First-principles data

OH-covered a-SiO2 with 4.1 OH sites per nm², reaction O-H* + SiHCl3 → O-SiCl3* + H2 (first ligand exchange), computational cell spanning 1.45 nm^2 by r2SCAN+rVV10 (remark: one patch of a glass that a learned potential made) → newly formed Si–O bond distance in the final state 1.62 Å, newly formed H–O bond distance in the final state 0.97 Å